First-principles data

1. Ti4PtCu (space group P4/mmm): GGA-PBEsol bulk elastic modulus 152 GPa